{"formula": "CuAu-ordered Ga0.5Al0.5As", "sg": "P-4m2", "case": "Fe in an interstitial position, ordered alloy, under the most favorable growth conditions for the defect, Δμ_Fe = 0 eV relative to the elemental phase", "xc": "r²SCAN with HSE06 band edges", "remark": "a lower state may be missing; not checked against measurements", "E_form at the VBM (q = +2) [eV]": 1.12, "E_form at the VBM (q = +1) [eV]": 1.35, "E_form at the VBM (q = 0) [eV]": 2.51, "defect formation enthalpy with the Fermi energy at midgap [eV]": 2.27}
{"formula": "Aurivillius-phase SrBi2Ta2O9", "sg": "Cmc2_1", "case": "Sr-site Li, growth conditions chosen to minimise the dopant's formation energy, chemical potentials of -2.93 eV (Li) and -6.07 eV (Sr) referenced to the elements", "xc": "r²SCAN with HSE06 band edges + a polaron self-interaction correction", "remark": "not checked against measurements", "E_form at the VBM (q = 0) [eV]": 1.88}
{"formula": "cubic Dy2O3", "case": "Dy-site Pd, 8a site, 6-fold coordinated by O, average neighbour distance 2.28 Å, at the chemical potentials giving the lowest formation energy, μ_Pd = -0.15 eV and μ_Dy = -7.83 eV referenced to the elements", "xc": "r²SCAN with HSE06 band edges", "remark": "the defect may not keep this charge in a larger cell; the guest's 4f shell is frozen; not checked against measurements", "E_form at the VBM (q = +2) [eV]": -0.53}
{"formula": "corundum-type Ga2O3", "case": "O-site Se, growth conditions chosen to minimise the dopant's formation energy, chemical potentials of 0 eV (Se) and -2.28 eV (O) referenced to the elements", "xc": "r²SCAN with HSE06 band edges", "remark": "not checked against measurements", "E_form at the VBM (q = +2) [eV]": 0.03, "E_form at the VBM (q = +1) [eV]": 2.21, "E_form at the VBM (q = 0) [eV]": 4.08, "defect formation enthalpy with the Fermi energy at midgap [eV]": 4.08}
{"formula": "CdTe", "case": "Cd-site Al, growth conditions chosen to minimise the dopant's formation energy, chemical potentials of 0 eV (Al) and -0.08 eV (Cd) referenced to the elements", "xc": "r²SCAN+rVV10 with HSE06 band edges + a hydrogenic model with r²SCAN's band mass", "remark": "not checked against measurements", "E_form at the VBM (q = 0) [eV]": 0.62}
{"formula": "normal spinel MgAl2O4", "case": "Ta in an interstitial position, each chemical potential set to the energy per atom of the pure element", "xc": "HSE06", "remark": "a lower state may be missing; a hybrid suits this metal reservoir poorly; not checked against measurements", "E_form at the VBM (q = 0) [eV]": 12.06, "E_form at the VBM (q = -1) [eV]": 18.83, "E_form at the VBM (q = -2) [eV]": 25.99}
{"formula": "Al7BN8", "sg": "Cm", "case": "Pt on Al's site, an ordered alloy, on the 4b site with 4 N neighbours at a mean 1.90 Å, in the growth that favours it most, with chemical potentials relative to the elements of -0.25 eV for Pt and -2.23 eV for Al", "xc": "r²SCAN with HSE06 band edges", "remark": "the host itself is unstable; the chemical potentials are unsure; not checked against measurements", "E_form at the VBM (q = +2) [eV]": 1.60, "E_form at the VBM (q = +1) [eV]": 2.41, "E_form at the VBM (q = 0) [eV]": 4.58, "E_form at the VBM (q = -1) [eV]": 7.37, "E_form at the VBM (q = -2) [eV]": 10.66, "defect formation enthalpy with the Fermi energy at midgap [eV]": 4.58}
{"formula": "ordered AlSb0.75As0.25", "sg": "P-43m", "case": "Al-site Er, ordered alloy, at the chemical-potential limit that minimizes the defect formation energy, μ_Er = -2.35 eV and μ_Al = 0 eV referenced to the elements", "xc": "r²SCAN+rVV10 with HSE06 band edges", "remark": "the guest's 4f shell is frozen; not checked against measurements", "E_form at the VBM (q = 0) [eV]": 2.04, "defect formation enthalpy with the Fermi energy at midgap [eV]": 2.04}
{"formula": "ordered Ga0.125Al0.875N", "sg": "Cm", "case": "Al-site Bi, at the 4b lattice site of an ordered alloy, with 4 nitrogen neighbours averaging 1.89 Å from the site, grown to favour this defect most, with bismuth at a chemical potential of 0 eV and aluminum at -2.23 eV, taking the pure elements as zero", "xc": "r²SCAN with HSE06 band edges", "remark": "the defect may not keep this charge in a larger cell; not checked against measurements", "E_form at the VBM (q = -3) [eV]": 21.05}
{"formula": "ordered Mg0.25Zn0.75Se", "sg": "P-43m", "case": "Mg-site Be, ordered alloy, at the chemical-potential limit that minimizes the defect formation energy, μ_Be = -0.17 eV and μ_Mg = -1.24 eV referenced to the elements", "xc": "r²SCAN with HSE06 band edges", "remark": "not checked against measurements", "E_form at the VBM (q = +2) [eV]": 0.60, "E_form at the VBM (q = 0) [eV]": 0.09, "defect formation enthalpy with the Fermi energy at midgap [eV]": 0.09}
{"formula": "rock-salt PbSe", "sg": "Fm-3m", "case": "interstitial Cl, in the growth that favours it most, with chemical potentials relative to the elements of -1.52 eV for Cl", "xc": "r²SCAN+rVV10 with HSE06 band edges", "remark": "a lower state may be missing; not checked against measurements", "E_form at the VBM (q = -1) [eV]": 2.53, "defect formation enthalpy with the Fermi energy at midgap [eV]": 2.17}
{"formula": "rhombohedral perovskite LaAlO3", "case": "Ru in an interstitial position, optimal growth conditions for doping, Ru at 0 eV on a chemical-potential scale where the pure element is 0", "xc": "r²SCAN with HSE06 band edges", "remark": "a lower state may be missing; not checked against measurements", "E_form at the VBM (q = +3) [eV]": 1.10, "E_form at the VBM (q = +2) [eV]": 2.45, "E_form at the VBM (q = +1) [eV]": 4.44, "E_form at the VBM (q = 0) [eV]": 7.33, "defect formation enthalpy with the Fermi energy at midgap [eV]": 7.10}
{"formula": "cubic SrTiO3", "case": "Ti-site Na, each chemical potential set to the energy per atom of the pure element", "xc": "HSE06", "remark": "a hybrid suits this metal reservoir poorly; not checked against measurements", "E_form at the VBM (q = +1) [eV]": 9.53}
{"formula": "YAl3N4", "sg": "Cm", "case": "N-site Si, ordered alloy, 2a site coordinated by 4 Al at an average distance of 2.02 Å, under the growth conditions most favorable for this defect, Δμ_Si = -0.2 eV and Δμ_N = -2.3 eV relative to the elemental phases", "xc": "r²SCAN with HSE06 band edges", "remark": "a lower state may be missing; the host itself is unstable; the chemical potentials are unsure; an unsure finite-size correction; not checked against measurements", "E_form at the VBM (q = +3) [eV]": -3.01}
{"formula": "ordered Mg0.5Zn0.5Se", "sg": "P-4m2", "case": "Mg-site W, ordered alloy, at the chemical-potential limit that minimizes the defect formation energy, μ_W = 0 eV and μ_Mg = -2.03 eV referenced to the elements", "xc": "r²SCAN+rVV10 with HSE06 band edges", "remark": "an unsure finite-size correction; not checked against measurements", "E_form at the VBM (q = +3) [eV]": 0.29, "E_form at the VBM (q = -3) [eV]": 13.52}
{"formula": "luzonite Ga0.75Al0.25As", "sg": "P-43m", "case": "Ru in an interstitial position, ordered alloy, under the most favorable growth conditions for the defect, Δμ_Ru = -0.6 eV relative to the elemental phase", "xc": "r²SCAN with HSE06 band edges", "remark": "a lower state may be missing; not checked against measurements", "E_form at the VBM (q = +2) [eV]": 2.26, "E_form at the VBM (q = +1) [eV]": 2.62, "E_form at the VBM (q = 0) [eV]": 3.30, "E_form at the VBM (q = -1) [eV]": 5.22, "E_form at the VBM (q = -2) [eV]": 6.80, "defect formation enthalpy with the Fermi energy at midgap [eV]": 3.30}
{"formula": "bixbyite Sc2O3", "case": "Au in an interstitial position, each chemical potential set to the energy per atom of the pure element", "xc": "HSE06", "remark": "a lower state may be missing; an unsure finite-size correction; not checked against measurements", "E_form at the VBM (q = +5) [eV]": -0.65}
{"formula": "AlSb", "case": "Al-site K, growth conditions chosen to minimise the dopant's formation energy, chemical potentials of -1.21 eV (K) and -0.43 eV (Al) referenced to the elements", "xc": "r²SCAN+rVV10 with HSE06 band edges", "remark": "not converged with the cell's size; not checked against measurements", "E_form at the VBM (q = +2) [eV]": 3.62, "E_form at the VBM (q = 0) [eV]": 3.25, "E_form at the VBM (q = -2) [eV]": 5.02}
{"formula": "cubic ZnS", "case": "Zn-site Ta, growth conditions chosen to minimise the dopant's formation energy, chemical potentials of -0.25 eV (Ta) and -0.12 eV (Zn) referenced to the elements", "xc": "r²SCAN with HSE06 band edges", "remark": "not checked against measurements", "E_form at the VBM (q = +2) [eV]": -0.75, "E_form at the VBM (q = +1) [eV]": 0.49, "E_form at the VBM (q = 0) [eV]": 3.48, "E_form at the VBM (q = -1) [eV]": 6.89, "E_form at the VBM (q = -2) [eV]": 10.62, "E_form at the VBM (q = -3) [eV]": 14.54}
{"formula": "galena (PbS)", "case": "S-site P, growth conditions chosen to minimise the dopant's formation energy, chemical potentials of -0.04 eV (P) and -1.31 eV (S) referenced to the elements", "xc": "r²SCAN+rVV10 with HSE06 band edges", "remark": "not checked against measurements", "E_form at the VBM (q = +1) [eV]": 1.32, "E_form at the VBM (q = -1) [eV]": 0.65, "defect formation enthalpy with the Fermi energy at midgap [eV]": 0.24}
{"formula": "cubic La2O3", "sg": "Ia-3", "case": "Nb on La's site, on the 24d site with 6 O neighbours at a mean 2.45 Å, with the pure elements as reservoirs", "xc": "HSE06", "remark": "a hybrid suits this metal reservoir poorly; not checked against measurements", "E_form at the VBM (q = -2) [eV]": 13.59}
{"formula": "HfSiO4", "sg": "I41/amd", "case": "Be on Hf's site, in the growth that favours it most, with chemical potentials relative to the elements of -4.91 eV for Be and -9.45 eV for Hf", "xc": "r²SCAN with HSE06 band edges", "remark": "not checked against measurements", "E_form at the VBM (q = +2) [eV]": 4.61, "E_form at the VBM (q = +1) [eV]": 5.79, "E_form at the VBM (q = 0) [eV]": 6.60, "E_form at the VBM (q = -2) [eV]": 9.39, "defect formation enthalpy with the Fermi energy at midgap [eV]": 2.14}
{"formula": "α-MoO3", "case": "W in an interstitial position, each chemical potential set to the energy per atom of the pure element", "xc": "HSE06", "remark": "a lower state may be missing; an unsure finite-size correction; a hybrid suits this metal reservoir poorly; not checked against measurements", "E_form at the VBM (q = +6) [eV]": -13.90}
{"formula": "ordered Sc0.125Al0.875N", "sg": "Cm", "case": "Pt in an interstitial position, ordered alloy, under the most favorable growth conditions for the defect, Δμ_Pt = -0.39 eV relative to the elemental phase", "xc": "r²SCAN with HSE06 band edges", "remark": "a lower state may be missing; not converged with the cell's size; the host itself is unstable; the chemical potentials are unsure; an unsure finite-size correction; not checked against measurements", "E_form at the VBM (q = +4) [eV]": 0.73, "E_form at the VBM (q = +3) [eV]": 2.15}